Pd8AuIn2 in Immm, orthorhombic, (001) facet, 12.0-Å-thick slab / r²SCAN / theoretical energy band gap: 0.00 eV
FeAl3 in P42/mnm, tetragonal, (001) facet, 6.3-Å-thick slab / PBEsol+DMFT / theoretical energy band gap: 0.00 eV
BaRuIrAs2 in I-4m2, tetragonal, (100) facet, 4.1-Å-thick slab / HSE06 / theoretical energy band gap: 0.00 eV
SnBiSe in P3m1, trigonal / HSE06 / theoretical energy band gap: 0.21 eV